Ba2Sr2P2O in I4/mmm, no. 139
functional: DD-r2SCANH
calculated minimum vertical band gap: 1.600 eV

Ba2AuBi in Fm-3m, no. 225, constrained to the Ba2AuSb lattice
functional: HSE06
calculated minimum vertical band gap: 1.163 eV

Na2GeN2 in I4/mmm, -0.75% biaxial strain in the (100) plane
functional: SOGGA
calculated minimum vertical band gap: 0.549 eV

Cs4Pt2S2TeSe in Cm, at 4 GPa
functional: DD-PBE0
calculated minimum vertical band gap: 2.438 eV

chalcopyrite CdSnAs2 in I-42d
functional: HISS
calculated minimum vertical band gap: 0.625 eV
measured: band gap 0.26 eV (chalcopyrite)

Sc3In3Al2N8 in P2/m, no. 10, [010] axis strained by -3%, remaining dimensions unchanged
functional: SG4
calculated minimum vertical band gap: 2.170 eV

K2BiOF5 in I4mm
functional: LDA
calculated minimum vertical band gap: 2.070 eV

HfSiC2 in P63mc
functional: HSE06
calculated minimum vertical band gap: 1.873 eV

β-BeO, (110) plane strained biaxially by -1%
functional: evGW@r2SCAN
calculated minimum vertical band gap: 11.21 eV
measured: unstrained BeO (wurtzite, P63mc): band gap 10.59 eV

ZrCoBi in F-43m, +2% uniaxial strain along [110], other dimensions held
functional: PBEsol
calculated minimum vertical band gap: 1.677 eV

Mg2SnSiN4 in I-42m, no. 121, -4.5% uniaxial strain parallel to [100]
functional: r2SCANh
calculated minimum vertical band gap: 3.094 eV

Sb2Se2Te in R-3m, no. 166, -1% uniaxial strain parallel to [11-20]
functional: HSE06+D3(BJ)
calculated minimum vertical band gap: 0.532 eV
ΔE vs. the undeformed cell: 0.622 meV per atom
uniaxial normal stress (compression negative): -0.714 GPa